Ti2CoNiSi2 (Pmc2_1, No. 26), Co_{Ni}^{0} center, 24-atom cell, from the pure elements
functional: mBEEF
remark: doubtful: it includes the strain energy of another functional's geometry
formation energy: 0.20 eV